Cs2SeF2Br3Cl (Fmm2) was studied in GGA-PBEsol, where its highest Gamma-point phonon wavenumber of the calculated cell equals 446.9 1/cm.
Within r²SCAN-L, ordered Cd0.5Hg0.5S (P-4m2, No. 115) (at 8 GPa) is found to have an average volume per atom of 23.4 A^3/atom.
ordered SrS0.8Se0.2 (C2/m, No. 12) was studied in GGA-PBEsol, where its calculated energy gap equals 2.18 eV.
Within PET-MAD-S 1.6+D3(BJ) (machine-learned potential), PoTe3Cl4 (Cm, No. 8) is found to have a Hill shear modulus of 10.99 GPa, a VRH-averaged elastic modulus E of 27.42 GPa, a highest Gamma-point phonon wavenumber of the calculated cell of 304.1 1/cm and an isotropic Poisson ratio (VRH) of 0.247.
K2SrIn (P4/mmm) was studied in HISS+SOC, where its calculated energy gap equals 0.00 eV.
As measured, ScAgSe2 (orthorhombic, AgErSe2 type, P212121) has a density of 5.33 g/cm³ (X-ray density). Within r²SCAN, ScAgSe2 (C2/m) is found to have a mass per unit volume of 5.914 g/cm³, a mean nearest-neighbor separation of 2.761 Å, a unit-cell parameter a of 6.754 Å, a lattice parameter b of 3.899 Å, a cell length c of 6.627 Å and a conventional unit cell angle β of 90.11 degrees.
NbRuMo (P3m1, No. 156) was studied in GGA-PBEsol, where its (ρλ)_avg over directions equals 5.645 10⁻¹⁶ Ω m², its basal-plane ρλ equals 5.851 10⁻¹⁶ Ω m², its ρλ along the c-axis equals 5.275 10⁻¹⁶ Ω m², its isotropic Poisson ratio (VRH) equals 0.331, its speed of sound (longitudinal, polycrystalline) equals 6.093 km s⁻¹ and its transverse wave speed cT in a polycrystalline solid equals 3.062 km s⁻¹.
Within MS0, CsCuI2 (P4/nmm, No. 129) is found to have an average volume per atom of 39.0 A^3/atom.
Within PET-MAD-S 1.6 (machine-learned potential), Fr2BaSrF6 (Fm-3m) (-1% biaxial strain in the (111) plane) is found to have a lowest ω_opt(Γ) (< 0 if imaginary) of -41.73 1/cm.
TiWIr6 (P4/mmm, No. 123) was studied in r²SCAN, where its average volume per atom equals 14.4 A^3/atom.
Within GAM, NaGeCl3 (R3c, No. 161) (+2.25% biaxial strain in the (0001) plane, other dimensions held) is found to have a lowest ω_opt(Γ) (< 0 if imaginary) of 40.70 1/cm, a direction-averaged optical dielectric constant of 2.702, a n∞ (orientational average) of 1.644 and a refractive index difference ne − no of -0.034.
Sr4RuN4 (C2/c) was studied in LDA (remark: doubtful: it includes the strain energy of another functional's geometry), where its formation enthalpy equals -0.73 eV/atom.
Within PET-OMat-S (machine-learned potential), LaZn3Ga (I4mm, No. 107) is found to have a Hill shear modulus of 35.73 GPa, a VRH-averaged elastic modulus E of 91.04 GPa, an elastic modulus C11 of 122.0 GPa, an elastic modulus C12 of 26.71 GPa, an elastic modulus C13 of 53.70 GPa and an elastic modulus C33 of 91.73 GPa.
Within PET-OMat-S (machine-learned potential), Sc2TiMnAu8 (I4/mmm) is found to have an elastic modulus C44 of 57.33 GPa, an isotropic Poisson ratio (VRH) of 0.339, a speed of sound (longitudinal, polycrystalline) of 3.697 km s⁻¹, a transverse wave speed cT in a polycrystalline solid of 1.824 km s⁻¹ and a θD^el of 233.2 K.
Within r²SCAN+D3(BJ), MgZn3S2Se2 (R3m, No. 160) (+1% uniaxial strain along [0001]) is found to have an average volume per atom of 21.7 A^3/atom.
ordered PtSe0.25S0.75 (I-42m, No. 121) was studied in HISS (remark: doubtful), where its direction-averaged hole mass mh (harmonic mean) equals 0.653 mₑ.